## amorphous SiO2 with 4.1 OH per nm², reaction O-H* + BCl3 → O-BCl2* + HCl, 1.45 nm² cell, gas at 10 Pa
transition-state theory on rev-vdW-DF2//r2SCAN+rVV10 results
remark: this method missed its lab check on sticking probabilities; one patch of a glass that a learned potential made; the slab has a lower form
log10 of the net rate per site in s⁻¹, ignoring competing reactions (150 °C): 4.2
log10 of the net rate per site in s⁻¹, ignoring competing reactions (250 °C): 3.7
log10 of the net rate per site in s⁻¹, ignoring competing reactions (350 °C): 3.2
log10 of the net rate per site in s⁻¹, ignoring competing reactions (450 °C): 2.7